Simulation summary

- Mg(0001)–1L GaTe interface: r2SCAN+rVV10 with HSE06 band edges (remark: this method failed a lab check: a barrier's change between two contacts, against spectra) Schottky barrier Φ_n 0.435 eV, Schottky barrier Φ_p 1.69 eV
- Rh2Si in contact with BeTe(110): r2SCAN with HSE06 band edges (remark: this method failed a lab check: a barrier's change between two contacts on one III–V crystal; this method failed a lab check: a barrier's change between two nitrides or other such compounds on Si or Ge) Schottky barrier Φ_n 1.92 eV, Schottky barrier Φ_p 0.489 eV
- Er(10-10)/Bi4Te3(01-15) interface: r2SCAN+rVV10 (remark: this method failed a lab check: work of separation) interface separation energy 2.40 J/m^2
- F-43m ScPtSb(100) on P4mm BaTiO3(100): r2SCAN+rVV10 with HSE06 band edges VBO (ScPtSb relative to BaTiO3) 3.51 eV, CBO (ScPtSb relative to BaTiO3) 1.00 eV
- Pnma MoO3(100) on Fm-3m GeTe(100): r2SCAN+rVV10 interface separation energy 0.473 J/m^2, shortest interfacial contact distance 1.89 angstrom, interface dipole barrier 2.24 eV
- Ag(111) on Si2N2O(100), fit 3: r2SCAN+rVV10 with HSE06 band edges (remark: this method failed a lab check: a barrier's change between two metals on one substrate) Schottky barrier Φ_n 4.30 eV, Schottky barrier Φ_p 2.35 eV
- Cu(111) on La2SiO5(−101) (X1 oxyorthosilicate structure): r2SCAN+rVV10 (remark: this method failed a lab check: a work of adhesion's change between two substrates) work of interfacial separation per unit area 0.900 J/m^2, W_adh (upper limit 2 × metal surface energy) 0.901 J/m^2, Young–Dupré contact angle 121 °
- CaTe(100)/c-BN(110) heterostructure: r2SCAN+rVV10 with HSE06 band edges VBO (CaTe relative to BN) 2.96 eV, CBO (CaTe relative to BN) -0.812 eV
- Ag(111) on rhombohedral LaAlO3(11-20): r2SCAN+rVV10 with HSE06 band edges (remark: this method failed a lab check: a barrier's change between two metals on one substrate) Schottky barrier Φ_n 1.52 eV, Schottky barrier Φ_p 3.72 eV
- monolayer SnS2 on Co(0001): r2SCAN+rVV10 with HSE06 band edges (remark: the sheet didn't stay whole; this method failed a lab check: a barrier's change between two contacts, against spectra) Schottky barrier Φ_n 0.341 eV, Schottky barrier Φ_p 2.12 eV
- WS2 on WSe2: r2SCAN+rVV10 with HSE06 band edges (remark: this method failed a lab check: barrier for holes) VBO (WSe2 relative to WS2) 0.603 eV
- Gd3NbO7(010)/RbCl(100) interface: r2SCAN+rVV10 interface separation energy 0.532 J/m^2, shortest interfacial contact distance 2.75 angstrom, interface dipole barrier 0.425 eV